* CGeSiSn [P3m1, no. 156]: MACE-MPA-0 (machine-learned potential) atomic volume 18.3 Å³/atom
* GeO8SiSnTi [Imm2, no. 44]: r2SCAN atomic volume 9.9 Å³/atom